Ba₂RhZn (space group No. 194)
functional: r2SCAN+rVV10
energy cost of exfoliation per unit area (ΔE_exf): 34.9 meV Å⁻²
energy cost per atom of exfoliating a layer: 149 meV atom⁻¹
Fermi-level DOS of the isolated layer: 0.86 per eV per atom
work function W of the 2D sheet: 2.58 eV
single-layer total magnetization: 0.48 μB per formula unit

MnSb₄Se₇ (space group No. 8)
functional: r2SCAN+rVV10
energy cost of exfoliation per unit area (ΔE_exf): 25.7 meV Å⁻²
energy cost per atom of exfoliating a layer: 57 meV atom⁻¹
electrostatic potential step across the monolayer: 0.22 eV

Hg2MoO4 (space group P21/c)
functional: r2SCAN+rVV10
energy cost of exfoliation per unit area (ΔE_exf): 36.8 meV Å⁻²
energy cost per atom of exfoliating a layer: 191 meV atom⁻¹
exfoliation energy without layer relaxation: 46.2 meV Å⁻²
ionization potential (IP) of the isolated layer: 7.36 eV

NiSnBr₆ (space group No. 163)
functional: r2SCAN+U+rVV10
energy cost of exfoliation per unit area (ΔE_exf): 13.0 meV Å⁻²
energy cost per atom of exfoliating a layer: 60 meV atom⁻¹
ionization potential (IP) of the isolated layer: 7.27 eV

IrWSe4 (space group Cm)
functional: r2SCAN+rVV10
energy cost of exfoliation per unit area (ΔE_exf): 22.2 meV Å⁻²
energy cost per atom of exfoliating a layer: 77 meV atom⁻¹
electrostatic potential step across the monolayer: 0.08 eV

CuBrCl₄ (space group No. 15)
functional: r2SCAN+rVV10
energy cost of exfoliation per unit area (ΔE_exf): 8.6 meV Å⁻²
energy cost per atom of exfoliating a layer: 30 meV atom⁻¹
exfoliation energy from a more stable stacking: 13.4 meV Å⁻²
ionization potential (IP) of the isolated layer: 7.38 eV
electron affinity of an isolated layer: 6.92 eV

BS (space group No. 160)
functional: r2SCAN+rVV10
energy cost of exfoliation per unit area (ΔE_exf): 17.7 meV Å⁻²
energy cost per atom of exfoliating a layer: 35 meV atom⁻¹
ionization potential (IP) of the isolated layer: 6.25 eV
electron affinity of an isolated layer: 3.12 eV

CsNaO (space group P4/nmm)
functional: r2SCAN+rVV10
remark: The free layer's ionisation energy lies outside the usual range, so it may be wrong
energy cost of exfoliation per unit area (ΔE_exf): 17.6 meV Å⁻²
energy cost per atom of exfoliating a layer: 45 meV atom⁻¹
ionization potential (IP) of the isolated layer: 1.57 eV
electron affinity of an isolated layer: 0.77 eV

Mn₂TaS₆ (space group No. 12)
functional: r2SCAN+rVV10
energy cost of exfoliation per unit area (ΔE_exf): 19.1 meV Å⁻²
energy cost per atom of exfoliating a layer: 63 meV atom⁻¹
exfoliation energy from a more stable stacking: 20.5 meV Å⁻²
Fermi-level DOS of the isolated layer: 0.18 per eV per atom
work function W of the 2D sheet: 5.56 eV

SrAl (space group P63/mmc)
functional: r2SCAN+rVV10
energy cost of exfoliation per unit area (ΔE_exf): 44.1 meV Å⁻²
energy cost per atom of exfoliating a layer: 193 meV atom⁻¹
Fermi-level DOS of the isolated layer: 0.73 per eV per atom
work function W of the 2D sheet: 2.74 eV
monolayer thickness t (top to bottom atomic plane): 4.40 angstrom

Sn₂PoSe₆ (space group No. 12)
functional: r2SCAN+rVV10
energy cost of exfoliation per unit area (ΔE_exf): 16.6 meV Å⁻²
energy cost per atom of exfoliating a layer: 73 meV atom⁻¹
exfoliation energy from a more stable stacking: 16.9 meV Å⁻²

CrS₂ (space group No. 166)
functional: r2SCAN+rVV10
energy cost of exfoliation per unit area (ΔE_exf): 19.9 meV Å⁻²
energy cost per atom of exfoliating a layer: 71 meV atom⁻¹
exfoliation energy without layer relaxation: 39.0 meV Å⁻²
Fermi-level DOS of the isolated layer: 0.71 per eV per atom
work function W of the 2D sheet: 6.45 eV

TiV₂S₆ (space group No. 12)
functional: r2SCAN+rVV10
energy cost of exfoliation per unit area (ΔE_exf): 20.4 meV Å⁻²
energy cost per atom of exfoliating a layer: 64 meV atom⁻¹
exfoliation energy from a more stable stacking: 22.7 meV Å⁻²
Fermi-level DOS of the isolated layer: 0.21 per eV per atom
VB–CB overlap (monolayer): 0.26 eV

Ca₂TeI₂ (space group No. 166)
functional: r2SCAN+rVV10
energy cost of exfoliation per unit area (ΔE_exf): 11.2 meV Å⁻²
energy cost per atom of exfoliating a layer: 39 meV atom⁻¹
ionization potential (IP) of the isolated layer: 6.32 eV

CuAl₂(SeO₃)₄ (space group No. 14)
functional: r2SCAN+rVV10
energy cost of exfoliation per unit area (ΔE_exf): 19.7 meV Å⁻²
energy cost per atom of exfoliating a layer: 34 meV atom⁻¹
ionization potential (IP) of the isolated layer: 6.22 eV
electron affinity of an isolated layer: 4.26 eV

TaVSe₃ (space group No. 12)
functional: r2SCAN+rVV10
energy cost of exfoliation per unit area (ΔE_exf): 22.1 meV Å⁻²
energy cost per atom of exfoliating a layer: 70 meV atom⁻¹
ionization potential (IP) of the isolated layer: 5.08 eV